DFT results

U2Ir2In (P4/mbm, No. 127)
functional: r2SCAN meta-GGA
calculated band gap: 0.00 eV

PdSnSe (P2_13, No. 198)
functional: r2SCAN meta-GGA
V_zz(Sn): 15.5 ×10²¹ V/m²
quadrupole asymmetry parameter for tin: 0.00
V_zz(Se): -1.24 ×10²¹ V/m²
quadrupole asymmetry parameter for selenium: 0.00